DFT results

Ca3Ni3Al [Cmcm] by r2SCAN meta-GGA → net magnetization 0.00 μB/atom
Cs3Te22 [I4/m] by r2SCAN meta-GGA → net magnetization 0.00 μB/atom
CaLa2Ag4Al7 [Immm] by r2SCAN meta-GGA → net magnetization 0.00 μB/atom
ZrAl2Ge [I4/mmm] by r2SCAN meta-GGA → net magnetization 0.00 μB/atom
ThPt3 [P63/mmc] by r2SCAN meta-GGA → net magnetization 0.00 μB/atom
SrFeSbO5 [C2/c] by HSE06 hybrid DFT → net magnetization 0.00 μB/atom
zincblende MgSe by r2SCAN+rVV10 → net magnetization 0.00 μB/atom
Y12Co6Ga [Im-3] by r2SCAN meta-GGA → net magnetization 0.06 μB/atom
zabuyelite (Li2CO3) by r2SCAN meta-GGA → net magnetization 0.00 μB/atom
ScCoSi3 [Cmmm] by r2SCAN meta-GGA → net magnetization 0.00 μB/atom
RaAlSi5O2N7 [P1] by r2SCAN meta-GGA → net magnetization 0.00 μB/atom
TaW3 [Immm] by r2SCAN meta-GGA → net magnetization 0.00 μB/atom
TiPdGe [F-43m] by r2SCAN meta-GGA → net magnetization 0.00 μB/atom
Ti3PbC [Cmcm] by r2SCAN meta-GGA → net magnetization 0.00 μB/atom
B2 YSb by r2SCAN meta-GGA → net magnetization 0.00 μB/atom
Th2C2Te [C2/c] by r2SCAN meta-GGA → net magnetization 0.00 μB/atom
K5AgI4 [I4/m] by r2SCAN meta-GGA → net magnetization 0.00 μB/atom
Mn2AlC [P63/mmc] by r2SCAN meta-GGA → net magnetization 0.00 μB/atom
RuRh [P-6m2] by r2SCAN meta-GGA → net magnetization 0.00 μB/atom
Mg4ZnO5 [I4/m] by HSE06 hybrid DFT → net magnetization 0.00 μB/atom
Ag2SnSe2S [Cmc21] by r2SCAN+rVV10 → net magnetization 0.00 μB/atom
half-Heusler TiPtSn [F-43m] by r2SCAN meta-GGA → net magnetization 0.00 μB/atom
Y4Al2O [I4/mmm] by r2SCAN meta-GGA → net magnetization 0.00 μB/atom
MgCN2 [I-42d] by r2SCAN meta-GGA → net magnetization 0.00 μB/atom